Simulation summary

| crystal | symmetry | case | method | result |
|---|---|---|---|---|
| PtNiGe2 | Pmc21 | - | DFT-r2SCAN | phonon-limited resistivity at 300 K 19.1 μΩ cm |
| Ti3Zn2Ga | No. 123 | -0.75% biaxial strain in the (001) plane | r2SCAN+SOC | density of states within about 0.2 eV of the Fermi level 0.894 states/eV per atom; energy relative to the unstrained cell 0.642 meV/atom; mean in-plane stress, positive in tension -1.012 GPa |
| tetragonal scheelite LuNbO4 | - | - | DFT-r2SCAN | hole mass (harmonic mean over directions) 2.052 m_e |
| Sc2ZnAl3 | No. 194 | - | PET-OMAD-S (machine-learned potential) | lowest optical phonon at the zone centre (negative if imaginary) 88.96 cm⁻¹ |